Computed values

According to r2SCAN, trigonal SrGaSiH (P3m1) (+3.6% biaxial strain in the (0001) plane, other dimensions held) has a calculated minimum direct band gap of 0.858 eV.